Calculated properties

compound & space group & method & modulus of elasticity in shear [GPa] & tensile modulus [GPa] & lateral contraction ratio ν & mass density [g/cc] & K [GPa] & elastic anisotropy (universal index) \\
\hline
Ba2Sr3Ge3Si4 & P-62m & r2SCAN & 31.5 & 77.3 & 0.23 & 4.42 & 47.3 & 0.03 \\
Y$_{6}$Bi$_{5}$Sb & No. 12 & r2SCAN+rVV10 & 37.6 & 93.5 & 0.25 & 7.62 & 61.1 & 1.1 \\
Sr4Sn2Bi5 & P2/m & r2SCAN+rVV10 & 15.9 & 42.1 & 0.32 & 7.18 & 37.6 & 0.61 \\
ScMo$_{2}$ & No. 194 & r2SCAN & 46.8 & 128 & 0.37 & 7.25 & 165 & 0.21 \\